Simulation summary

Formula & Space group & Theory & Net magnetic moment [μB/atom] \\
\hline
orthorhombic CuFeSe$_{2}$ & Fmm2 & DFT-r2SCAN & 0.0 \\
tetragonal FeF$_{3}$ & P4/mbm & r²SCAN+U & 0.0 \\